Formula  Space group  Theory  Average volume of potassium atoms by Bader partitioning [Å3]  Average volume of thallium atoms by Bader partitioning [Å3]  Average volume of bismuth atoms by Bader partitioning [Å3]  Average volume of iodine atoms by Bader partitioning [Å3]
KTl₂BiI₆  R3  r²SCAN+rVV10  22.4  35.1  24.5  53.6